Simulation summary

B-V₂O₅
functional: r²SCAN+rVV10
lowest optical vibration: 111 cm⁻¹
highest vibration at Γ, with the longitudinal shift: 1009 cm⁻¹

Tl2Ba2CuO6 (space group I4/mmm)
functional: DFT (PBEsol)
computed band gap: 0.0 eV

orthorhombic Y₂Cu₂Al (space group #65)
functional: DFT (r2SCAN)
net magnetic moment: 0.0 μB/atom

La3Pt3Bi4 (space group I-43d)
functional: r²SCAN+rVV10
net magnetic moment: 0.0 μB/atom